We ran PET-MAD-S 1.6 (machine-learned potential) on Ba$_{2}$PdO$_{3}$(1 0 0) (Immm) (5.8 Å thick) and found that its surface formation energy is 1.41 J m-2. When Al$_{4}$NiAg$_{3}$ (R$\bar{3}$m) is calculated with PBE, the bulk elastic modulus is 103 GPa. We ran r2SCAN on Hf2ZrSnO8 (Cm) and found that its volume is 14.0 Å³ per atom. When neutral V$_{Sn}$ in ordered Sn$_{0.5}$Ge$_{0.25}$Si$_{0.25}$O$_{2}$ (Cmmm) (24-atom simulation cell) is calculated with revPBE (remark: doubtful: the moment doesn't fit the electron count, so bands are partly filled on this k-mesh), the total spin magnetic moment of the cell is 1.075 μ_B and the maximum atom-resolved spin moment is 0.198 μ_B.